Formula & Case & Functional & Remark & ⟨q$_{Bader}$⟩ of cations in cation layer 1 (numbered from the higher-E$_{vac}$ side) [e] & ⟨q$_{Bader}$⟩ of cations in cation layer 2 (numbered from the higher-E$_{vac}$ side) [e] & ⟨q$_{Bader}$⟩ of cations in cation layer 3 (numbered from the higher-E$_{vac}$ side) [e] & ⟨q$_{Bader}$⟩ of cations in cation layer 4 (numbered from the higher-E$_{vac}$ side) [e] & ⟨q$_{Bader}$⟩ of cations in cation layer 5 (numbered from the higher-E$_{vac}$ side) [e] & ⟨q$_{Bader}$⟩ of cations in cation layer 6 (numbered from the higher-E$_{vac}$ side) [e] \\
\hline
a free-standing (011) film of 8 cation layers cut from antipolar orthorhombic (Pbca) Hf0.5Zr0.5O2 & indexed on a 10.0 × 5.2 × 5.1 Å cell, Hf and Zr in alternate planes, with 6 H2O taken up on each face per 73 Å² cell & r2SCAN+rVV10 & not checked against measurements; some molecules are loosely bound and turn easily; sensitive to the arrangement of H & 2.67 & 2.68 & 2.67 & 2.67 & 2.67 & 2.67 \\